DFT results

[DFT (r2SCAN)] gallium mononitride (GaN), phosphorus dopant on a nitrogen site, charge 0, atom: Ga with 3 N at 1.94 Å and 1 P at 2.20 Å, 2.2 Å from the defect: Ga Bader charge q (ground state) = 1.43 e, Δq_Bader(Ga) relative to the pristine bulk = -0.18 e
[DFT (PBEsol)] copper (Cu) (Fm-3m), atomic nitrogen adsorbed on the (111) surface, N at the A-type step, bound to 2 step-edge and 2 step-foot Cu atoms, unreconstructed vicinal (557) surface, terrace width 12.4 Å, one N per 7.6 Å of step length (remark: not checked against measurements): relative energy ΔE with respect to the most favorable terrace site = -0.69 eV
[LAK on r²SCAN geometries] amorphous In-Zn oxide (In:Zn = 1:2), Zn atom (bonded to 4 O; 2.96 Å from the defect) at an O vacancy holding two H (charge +2; as one H on metal and a hydroxyl; the missing O was bonded to 2 In and 2 Zn; nearest metals Zn at 1.9 Å, In at 2.0 Å, In at 2.3 Å, Zn at 3.0 Å and Zn at 3.5 Å) (remark: such values missed their lab check; a learned potential made the glass; the sign means little, as η is near 1): ⁶⁷Zn quadrupole coupling C_Q (eQV_zz/h) = -26.4 MHz
[r²SCAN+rVV10//rev-vdW-DF2] the reaction BCl2* → BCl* + Cl* on Mo(110) (remark: the same calculation in rev-vdW-DF2 missed its lab check): activation barrier relative to the adsorbed reactant = 0.06 eV
[r²SCAN+rVV10] In_2 cluster supported on a WSe2 monolayer, lowest-energy structure found, unreacted with the surface (remark: this method missed its lab check): energy gain per atom on clustering of isolated adatoms (positive if clustering is favorable) = 0.30 eV, dissociation energy for loss of one atom as an isolated adatom = 0.61 eV, energy released per atom on forming the adsorbed cluster from free gas-phase atoms (positive if exothermic) = 1.21 eV
[one-shot HSE06 on r²SCAN+rVV10 orbitals and geometries] m-HfO2 (010) slab in vacuum (P21/c, 6 cation layers), bare slab subjected to a biaxial strain of -3% (remark: not checked against measurements; the k-mesh can miss a band edge): electron affinity E_vac − E_C (bulk E_C, avg. of both faces) = 3.30 eV
[DFT (r2SCAN)] a-InGaZnO (In:Ga:Zn = 1:1:4), In atom (bonded to 6 O; 3.86 Å from the defect) at interstitial H (charge -1; as H on metal; nearest metals In at 1.8 Å, Ga at 2.4 Å, Zn at 2.6 Å, Zn at 2.7 Å and Ga at 3.3 Å) (remark: not checked against measurements; a learned potential made the glass; usually not the lowest form at this charge; without the cell's charged background, about 0.2 eV higher per unit of positive charge; with the core hole its sign may differ): initial-state contribution to the In 1s binding energy shift from the average over In atoms in the defect-free film = -0.14 eV, defect-induced initial-state shift in the In 1s binding energy of the same atom = -0.04 eV
[DFT (r2SCAN)] amorphous In-Ga oxide (In:Ga = 1:1), O atom (bonded to 1 In and 3 Ga; 2.50 Å from the defect) at an O vacancy holding one H (charge -1; as H on metal; the missing O was bonded to 1 In and 2 Ga; nearest metals Ga at 1.9 Å, Ga at 2.0 Å, In at 2.2 Å, In at 3.1 Å and Ga at 3.2 Å) (remark: not checked against measurements; a learned potential made the glass; it may ionize in a larger cell; metals trap two of the electrons, and in HSE06 such forms are almost never as stable as charge +1; without the cell's charged background, about 0.2 eV higher per unit of positive charge; with the core hole its sign may differ): initial-state contribution to the O 1s binding energy shift from the average over O atoms in the defect-free film = 0.32 eV, defect-induced initial-state shift in the O 1s binding energy of the same atom = 0.23 eV
[B2GP-PLYP-D3(BJ)//ωB97X-D3(BJ)] the gas-phase dissociative electron attachment e⁻ + IrOF3 → IrF3⁻ + O (remark: not checked against measurements; a ground state's spin is unsure): thermochemical threshold E_th(0 K) = 1.41 eV
[r²SCAN + SOC] B2 PdAl (remark: not checked against measurements): spin-summed Fermi surface area = 37.5 Å⁻², v_F (Fermi-surface average) = 11.3 ×10⁵ m/s, N(E_F) = 0.296 states/(eV atom)
[CCSD(T)//ωB97X-D3(BJ)] dissociative ionization of gas-phase CF2Br2 by electron impact to give CFBr2⁺ + F + 2e⁻: thermochemical threshold E_th(0 K) = 12.84 eV
[transition-state theory on rev-vdW-DF2//r²SCAN+rVV10] amorphous Si3N4, surface groups: 4.3 NH2/nm² + 4.3 NH/nm², reaction CF3C2H4SH → C3H4F3S* + H* (by S-H scission, opening one of the surface's Si-N bonds), 1.16 nm² surface unit cell, gas-phase pressure of 10 Pa (remark: this method missed its lab check on sticking probabilities; its edge-sharing tetrahedra may be unusually reactive; one patch of a glass that a learned potential made; the slab has a lower form; with estimated vibrations): log10 of the first-order rate constant for reaction of the adsorbed species, in s⁻¹, at 250 °C = 5.2